{"formula": "HfTiSSe₃", "sg": "P3m1", "case": "uniaxial [112̄0] strain of +1.5%, laterally clamped", "xc": "PBE+D3(BJ)", "mean distance to the nearest neighbour [Å]": 2.562, "shortest distance from Hf to its first shell of neighbours [Å]": 2.520, "longest distance from Hf to its first shell of neighbours [Å]": 2.663}
{"formula": "GaSb", "case": "freestanding sheet", "xc": "DFT-PBE", "mean distance to the nearest neighbour [Å]": 2.570, "height between the outermost atoms [Å]": 0.000, "lattice constant a [Å]": 4.451, "mean distance from the Sb site to its 3 nearest neighbours [Å]": 2.570}